amorphous In-Ga-Zn-O (In:Ga:Zn = 1:3:2), O atom (bonded to 2 Ga and 1 Zn; 2.77 Å from the defect) at an O vacancy holding one H (charge -1; as H on metal; the missing O was bonded to 2 Ga and 1 Zn; nearest metals Ga at 1.5 Å, Ga at 1.6 Å, Zn at 2.0 Å, Ga at 3.5 Å and Zn at 3.5 Å); HSE06 on r2SCAN geometries (remark: such values missed their lab check; a learned potential made the glass; metals trap two of the electrons, and in HSE06 such forms are almost never as stable as charge +1); electric quadrupole coupling constant C_Q of the O-17 nucleus 4.54 MHz
conversion of 10 gaseous Ti(CH3)Cl3, 2 gaseous SiHCl3 and 4 gaseous H2 into solid TiSi2, 9 gaseous TiCl4 and 10 gaseous CH4; RPBE//rev-vdW-DF2 (remark: this method missed its lab check, putting depositions too far uphill); reaction energy (electronic) -11.07 eV; ΔG at 200 °C with each gas at 1 bar -10.67 eV; ΔG at 300 °C with each gas at 1 bar -10.76 eV; ΔG at 400 °C with each gas at 1 bar -10.83 eV
single Si atom adsorbed on monolayer 1T-SnS2; GGA-PBEsol (remark: not checked against measurements); E_ads (vs. isolated atom, negative = bound) -3.462 eV
entrance-channel complex for gas-phase formation of Mo(SiF3)F4 from MoF5 and SiF2 by insertion, doublet; PW6B95-D3(BJ)//ωB97X-D3(BJ) (remark: not checked against measurements); H − H(separated reactants) at 298 K -63.9 kJ/mol